Simulation summary

Calculations on KAg₂PSeS₃ (Cm) with DFT-r2SCAN yield an electron effective mass m_n* (density of states) of 0.25 m₀, a N_c at 300 K of 3.1e+18 per cm³, an energy separation between the two lowest conduction bands of 1.68 eV, a m_h of 0.59 m₀, a hole DOS mass m_dh of 0.57 m₀ and an effective DOS N_v (T = 300 K) of 1.1e+19 per cm³.
With DFT-r2SCAN, we obtain for KNaO (P4/nmm) an electron effective mass m_n* (density of states) of 0.39 m₀, a N_c at 300 K of 6e+18 per cm³, an energy separation between the two lowest conduction bands of 1.38 eV, a m_h of 4.4 m₀, a hole DOS mass m_dh of 6.9 m₀ and an effective DOS N_v (T = 300 K) of 4.6e+20 per cm³.